{"compound": "gas-phase reaction of Pt(CH3)2(CO)2 with CH3CH2I giving the oxidative-addition product Pt(C2H5)(CH3)2I(CO)2", "method": "transition-state theory with Eckart tunneling on PBE0-D3(BJ)//ωB97X-D3(BJ)", "remark": "the same calculation in ωB97M-V missed its lab check on rates; may be far slower at low pressure; backside and radical paths weren't searched", "log₁₀ of the rate coefficient in cm³ molecule⁻¹ s⁻¹ at 100 °C in the high-pressure limit": -42.5, "log₁₀ of the rate coefficient in cm³ molecule⁻¹ s⁻¹ at 200 °C in the high-pressure limit": -36.7, "log₁₀ of the rate coefficient in cm³ molecule⁻¹ s⁻¹ at 300 °C in the high-pressure limit": -32.9, "log₁₀ of the rate coefficient in cm³ molecule⁻¹ s⁻¹ at 400 °C in the high-pressure limit": -30.2}
{"compound": "the gas-phase protolysis SiH3N(CH3)2 + CH3C(O)OH → SiH2(N(CH3)2)(OC(CH3)(O)) + H2", "method": "transition-state theory with Eckart tunneling on PW6B95-D3(BJ)//ωB97X-D3(BJ)", "remark": "the same calculation in ωB97M-V missed its lab check on rates", "log₁₀ of the rate coefficient in cm³ molecule⁻¹ s⁻¹ at 100 °C in the high-pressure limit": -25.5, "log₁₀ of the rate coefficient in cm³ molecule⁻¹ s⁻¹ at 200 °C in the high-pressure limit": -23.5, "log₁₀ of the rate coefficient in cm³ molecule⁻¹ s⁻¹ at 300 °C in the high-pressure limit": -22.1, "log₁₀ of the rate coefficient in cm³ molecule⁻¹ s⁻¹ at 400 °C in the high-pressure limit": -21.1}
{"compound": "protonolysis reaction VCl4(g) + CH3OH(g) → V(CH3O)Cl3(g) + HCl(g)", "method": "transition-state theory with Eckart tunneling on PW6B95-D3(BJ)//ωB97X-D3(BJ)", "remark": "the same calculation in ωB97M-V missed its lab check on rates", "log₁₀ of the rate coefficient in cm³ molecule⁻¹ s⁻¹ at 100 °C in the high-pressure limit": -16.1, "log₁₀ of the rate coefficient in cm³ molecule⁻¹ s⁻¹ at 200 °C in the high-pressure limit": -15.6, "log₁₀ of the rate coefficient in cm³ molecule⁻¹ s⁻¹ at 300 °C in the high-pressure limit": -15.1, "log₁₀ of the rate coefficient in cm³ molecule⁻¹ s⁻¹ at 400 °C in the high-pressure limit": -14.8}
{"compound": "gas-phase silyl group transfer between Rh(CH2CHCH2)3 and Si2Cl6 producing Rh(CH2CHCH2)2(SiCl3) and SiCl3CH2CHCH2", "method": "transition-state theory with Eckart tunneling on r2SCAN-D4//ωB97X-D3(BJ)", "remark": "not checked against measurements; part of the path wasn't followed, so the barrier may be higher", "log₁₀ of the rate coefficient in cm³ molecule⁻¹ s⁻¹ at 100 °C in the high-pressure limit": -35.7, "log₁₀ of the rate coefficient in cm³ molecule⁻¹ s⁻¹ at 200 °C in the high-pressure limit": -31.6, "log₁₀ of the rate coefficient in cm³ molecule⁻¹ s⁻¹ at 300 °C in the high-pressure limit": -29.0, "log₁₀ of the rate coefficient in cm³ molecule⁻¹ s⁻¹ at 400 °C in the high-pressure limit": -27.1}